Calculated properties

Task: estimate the DFT (PBEsol) result for NaTbO<sub>2</sub> (sodium terbium oxide) (space group I4<sub>1</sub>/amd, No. 141) (under biaxial strain of -1% in the (001) plane).
Answer: average volume per atom 13.5 Å³/atom

Task: estimate the vdW-DF2 result for WMoRh2 (space group Pmmm).
Answer: average volume per atom 15.9 Å³/atom

Q: What does PET-OMat-S (machine-learned potential) give for Ca<sub>2</sub>N<sub>2</sub>F (space group C2/c, No. 15) (under biaxial strain of -1% in the (001) plane)?
A: The average volume per atom is 14.9 Å³/atom.

Task: estimate the LDA+U result for Li<sub>2</sub>TiN<sub>2</sub> (lithium titanium nitride) (space group P-3m1, No. 164) (-1.2% [1-100] uniaxial strain).
Answer: average volume per atom 8.4 Å³/atom

Task: estimate the GFN1-xTB (tight binding) result for CdAg2I4 (space group I-42m).
Answer: average volume per atom 37.8 Å³/atom

Q: What does DFT-LDA give for LaMn<sub>2</sub>AlGaB (space group P4mm, No. 99)?
A: The average volume per atom is 14.9 Å³/atom.

Task: estimate the DFT-LDA result for full-Heusler FeCo<sub>2</sub>Ge (+1.2% [110] uniaxial strain).
Answer: average volume per atom 10.9 Å³/atom

Task: estimate the rVV10 result for Cu<sub>2</sub>TeBr<sub>6</sub> (space group R-3, No. 148).
Answer: average volume per atom 28.6 Å³/atom

Task: estimate the MACE-MPA-0 (machine-learned potential) result for WCu<sub>3</sub> intermetallic (space group Pmm2, No. 25).
Answer: average volume per atom 13.1 Å³/atom

Task: estimate the DFT (PBEsol) result for CaAuAs (calcium gold arsenide) (space group Cmc2<sub>1</sub>, No. 36).
Answer: average volume per atom 21.6 Å³/atom

Task: estimate the PET-OMAD-S (machine-learned potential) result for ordered W<sub>0.5</sub>Mo<sub>0.5</sub>Pt (space group I4/mmm, No. 139).
Answer: average volume per atom 14.9 Å³/atom

Q: What does HISS give for BeZnCdTe3 (space group Cc)?
A: The average volume per atom is 28.0 Å³/atom.